Computed values

With RPBE ΔSCF on r2SCAN+rVV10 geometries, we obtain for a surface Mo atom (bonded to H, O and 10 Mo, and to C of the adsorbate; 1.0 Å below the adsorbate-free surface's top heavy atom) beside intact adsorbed AlEt3 on O(2×1)/Mo(110) with threefold-hollow adsorption at θ_O = 0.5 (adsorbed at a surface density of 0.89 × 10¹⁴ per cm²) (remark: its lab check passed, but had no case like this; at best metastable, as a reacted form is lower) a core-level Mo 3d5/2 binding energy (from the Fermi level, calibrated to one measured line) of 228.09 eV and a core-level Mo 3d5/2 binding-energy shift (relative to the substrate's own line) of 0.19 eV.